Within r²SCAN+rVV10, a free-standing brookite TiO2(111) slab with 4 cation layers (orientation given in the axes of a 9.2 × 5.4 × 5.1 Å cell, both faces clean) (remark: not checked against measurements; these methods wrongly put other TiO2 phases below rutile) is found to have an energy above the bulk P42/mnm rutile phase of 335.0 meV per cation and an E_rel of the parent bulk (ref. bulk rutile, P42/mnm) of -15.8 meV per cation.